DFT results

a free-standing (110) film of 8 cation layers cut from tetragonal (P42/nmc) HfO2, indexed on a 3.6 × 3.6 × 5.2 Å cell, bare by r2SCAN+rVV10 (remark: not checked against measurements; it may have no barrier to the lower form; only metastable) → polar displacement of the cations relative to the anions in the film's middle (in-plane magnitude) 0.027 Å, polar displacement of the cations relative to the anions in the film's middle (out-of-plane magnitude) 0.000 Å
free-standing (110) film of 8 cation layers cut from zinc blende (F-43m) GaN, bare slab, Miller indices for a 4.5 × 4.5 × 4.5 Å cell by r2SCAN+rVV10 (remark: not checked against measurements) → polar displacement of the cations relative to the anions in the film's middle (in-plane magnitude) 0.024 Å, polar displacement of the cations relative to the anions in the film's middle (out-of-plane magnitude) 0.000 Å
a free-standing (-101) film of 8 cation layers cut from monoclinic (P21/c) ZrO2, at +1.5% biaxial strain, bare by r2SCAN+rVV10 (remark: not checked against measurements) → polar displacement of the cations relative to the anions in the film's middle (in-plane magnitude) 0.041 Å, polar displacement of the cations relative to the anions in the film's middle (out-of-plane magnitude) 0.000 Å
substrate-free brookite-type TiO₂ film ((111) orientation, 2 cation layers), bare slab, Miller indices for a 9.2 × 5.4 × 5.1 Å cell by r2SCAN+rVV10 (remark: not checked against measurements) → polar displacement of the cations relative to the anions in the film's middle (in-plane magnitude) 0.043 Å, polar displacement of the cations relative to the anions in the film's middle (out-of-plane magnitude) 0.016 Å